Computed values

HSE run on ordered NaHgTe₀.₇₅Se₀.₂₅ (Cm, #8) (remark: doubtful: it includes the strain energy of another functional's geometry) finished: energy of mixing from NaHgSe and NaHgTe in the C2/m structure = 2.144 meV/atom